DFT results

PBE gives LiMgMn2Te4 (I-42m) a density ρ of 4.32 g/cc, a crystal binding energy relative to isolated atoms of 2.99 eV/atom and a DOS at the Fermi level of 0.36 per eV per atom. r2SCAN predicts that AlOs₃ (Fm3̄m) has a density ρ of 17.52 g/cc, an E_compound − E_competing phases of 430 meV per atom, a crystal binding energy relative to isolated atoms of 6.80 eV/atom and a DOS at the Fermi level of 0.52 per eV per atom. r2SCAN+rVV10 predicts that Sc₂Br₃ (C2/m) has a density ρ of 3.94 g/cc, an E_compound − E_competing phases of -18 meV per atom and a crystal binding energy relative to isolated atoms of 4.20 eV/atom. r2SCAN+rVV10 predicts that AuLiI₄ (P2₁/c) has a density ρ of 5.93 g/cc, an E_compound − E_competing phases of -16 meV per atom and a crystal binding energy relative to isolated atoms of 2.38 eV/atom. r2SCAN+U gives VTiNaO₄ (P2₁) a density ρ of 4.27 g/cc and an E_compound − E_competing phases of 28 meV per atom. PBE gives Cu₃LiO₃ (P4/mmm) a density ρ of 5.76 g/cc, a crystal binding energy relative to isolated atoms of 3.77 eV/atom and a DOS at the Fermi level of 0.68 per eV per atom. r2SCAN+U predicts that TcMnO₃ (Pnma) has a density ρ of 6.21 g/cc. r2SCAN gives NaMnO2 (Cmmm) a density ρ of 4.33 g/cc, an E_compound − E_competing phases of 36 meV per atom and a crystal binding energy relative to isolated atoms of 4.54 eV/atom. Experiment gives NaMnO2 (β, Pmmn) a density of 4.2 g/cm³.